We ran TASK on interstitial H near the interface of Al2O3 on cation-terminated In0.5Ga0.5As(001) (0.1 Å into the amorphous Al2O3 from interface 1, the upper cation-terminated (001) face of In0.5Ga0.5As against Al2O3, bonded to 1 O at charge +1, bonded to 1 O at charge -1) (remark: one site in one model; shallow levels aren't counted) and found that its stable charge across the gap of In0.5Ga0.5As is 1 e.